Computed values

Within PET-MAD-S 1.6+D3(BJ) (machine-learned potential), the monoclinic In5GaAs2Sb4(100) surface (space group C2) (6.7 Å slab) is found to have a surface energy of 0.6 J/m2.

the tetragonal Ru2PtNiAl4(110) surface (space group P4mm) (8.5 Å slab) was studied in HSE06 (remark: doubtful: it includes the strain energy of another functional's geometry), where its surface energy equals 2.0 J/m2.

the monoclinic Hf6C3N2O(100) surface (space group C2/m) (13.7 Å slab) was studied in MS-B86bl (remark: doubtful: it includes the strain energy of another functional's geometry), where its surface energy equals 1.9 J/m2.

The (110) surface of Mg3Y2Sc (space group P4/mmm) (7.8 Å film) was studied in PBEsol, where its surface energy equals 1.1 J/m2.